Calculated properties

| compound | space group | functional | result | experiment |
|---|---|---|---|---|
| Ti2IrZn2 | Cmmm, no. 65 | DFT (r2SCAN) | ⟨μ_spin(Ti)⟩ including induced moments 0.72 μB | - |
| Sc2Hf3Co2 | C2/m | DFT (r2SCAN) | magnitude of the Co quadrupole coupling constant 51.4 MHz; max. NQR freq. (Co) 10.8 MHz | - |
| Fe10Al6B | P-31m, no. 162 | DFT (r2SCAN) | mean Bader effective charge QB of Fe -0.73 e; mean Bader effective charge QB of Al 1.36 e; mean Bader effective charge QB of B -0.85 e | - |
| Bi2FeHfO6 | P21/c, no. 14 | r2SCAN+U | volume per atom 13.2 Å3/atom | - |
| YPd3Sn2 | P63/mmc, no. 194 | DFT (r2SCAN) | ħω_p 4.97 eV; root-mean-square Fermi velocity 5.87 ×10⁵ m/s; interconnect figure of merit ρλ 12.8 ×10⁻¹⁶ Ω m²; min. plasma freq. 4.66 eV; ωp,max 5.12 eV; resistivity scaling figure of merit ρλ for the best axis 12.5 ×10⁻¹⁶ Ω m² | - |
| Rb3CeY2Te6 | C2/m | hybrid DFT (HSE06) | theoretical bandgap energy 2.07 eV | - |
| InRuF6 | C2/m, no. 12 | hybrid DFT (HSE06) | theoretical bandgap energy 2.84 eV | - |
| C30H22Cl6N6Pd | P-1, no. 2 | r2SCAN+rVV10 | average Bader volume of Pd 20.1 Å³; average Bader volume of C 10.4 Å³; average Bader volume of N 13.1 Å³; average Bader volume of H 6.2 Å³; average Bader volume of Cl 29.9 Å³ | - |
| MgNiF5 | P21/c, no. 14 | r2SCAN+U | average Bader volume of Mg 4.7 Å³; average Bader volume of Ni 7.1 Å³; average Bader volume of F 13.4 Å³ | - |
| Se | P212121, no. 19 | r2SCAN+rVV10 | formation energy from the elements 0.07 eV per atom | Se (amorphous, vitreous): formation enthalpy 5 kJ/mol (298 K) |
| CsAg2BrCl2 | P21/m, no. 11 | r2SCAN+rVV10 | number of 5p electrons per cesium atom in filled states 6.0; occupied Cs 5p band centre relative to the VBM -6.84 eV; number of 4d electrons per silver atom in filled states 9.9; occupied Ag 4d band centre relative to the VBM -2.28 eV; number of 4p electrons per bromine atom in filled states 5.5; occupied Br 4p band centre relative to the VBM -2.30 eV | - |
| PdSi3As2 | P1, no. 1 | DFT (r2SCAN) | average Bader volume of Pd 19.8 Å³; average Bader volume of Si 14.7 Å³; average Bader volume of As 24.0 Å³ | - |